RhCoAl2 (P4/mmm), (110) surface, 8.3 Å film by r2SCAN meta-GGA (remark: doubtful) → workfunction 4.86 eV
Al2Cu (C2/m, No. 12), (001) slab, 13.5 Å slab by DFT (PBEsol) → workfunction 4.39 eV
CdO, (10-10) film, about 12 Å thick, with Cu for the outermost Cd by DFT-LDA → workfunction 5.97 eV
PbSnTe2, (110) film, about 10 Å thick ({100} on the underlying cubic axes), with Cd for the outermost Sn by DFT (PBEsol) (remark: doubtful) → workfunction 4.71 eV